Computed values

compound, system, method, remark, In 1s BE shift (initial state only) vs. mean In BE of the defect-free film [eV], change in the atom's initial-state In 1s binding energy on introducing the defect [eV]
amorphous InGaO_x (In/Ga = 2/1), "In atom (bonded to 6 O; 2.82 Å from the defect) at interstitial H (charge -1; as a hydroxyl; nearest metals In at 2.8 Å, In at 2.8 Å, In at 3.0 Å, In at 3.0 Å and In at 3.2 Å)", r2SCAN, "not checked against measurements; a learned potential made the glass; metals trap two of the electrons, and in HSE06 such forms are almost never as stable as charge +1; includes a lasting rearrangement of the glass; without the cell's charged background, about 0.2 eV higher per unit of positive charge; with the core hole its sign may differ", -0.07, -0.27
amorphous InGaZnO_x (In/Ga/Zn molar ratio 4/1/1), "In atom (bonded to 6 O; 3.16 Å from the defect) at interstitial H (charge -1; as a hydroxyl; nearest metals In at 2.5 Å, In at 2.7 Å, In at 2.8 Å, In at 3.2 Å and In at 3.3 Å)", r2SCAN, "not checked against measurements; a learned potential made the glass; metals trap two of the electrons, and in HSE06 such forms are almost never as stable as charge +1; includes a lasting rearrangement of the glass; without the cell's charged background, about 0.2 eV higher per unit of positive charge; with the core hole its sign may differ", -0.46, 0.10
amorphous InGaZnO_x (In/Ga/Zn molar ratio 3/2/1), "In atom (bonded to 5 O; to 6 O without the defect; 3.88 Å from the defect) at an O vacancy holding two H (charge +2; as one H on metal and a hydroxyl; the missing O was bonded to 1 In, 1 Ga and 1 Zn; nearest metals Zn at 1.9 Å, Ga at 1.9 Å, In at 2.3 Å, Ga at 3.3 Å and In at 3.7 Å)", r2SCAN, "not checked against measurements; a learned potential made the glass; without the cell's charged background, about 0.2 eV higher per unit of positive charge; with the core hole its sign may differ", 0.42, 0.39
amorphous InGaZnO_x (In/Ga/Zn molar ratio 2/1/3), "In atom (with a share of the trapped electrons; neighbours O at 2.16, 2.26, 2.33, 2.40 and 2.42 Å; nearest metal Zn at 2.77 Å; 3.04 Å from the defect) at interstitial H (charge -1; as a hydroxyl; nearest metals Zn at 2.2 Å, In at 2.4 Å, In at 2.6 Å, Zn at 2.7 Å and Zn at 2.8 Å)", r2SCAN, "not checked against measurements; a learned potential made the glass; it may ionize in a larger cell; metals trap two of the electrons, and in HSE06 such forms are almost never as stable as charge +1; without the cell's charged background, about 0.2 eV higher per unit of positive charge; with the core hole its sign may differ", -0.13, 0.05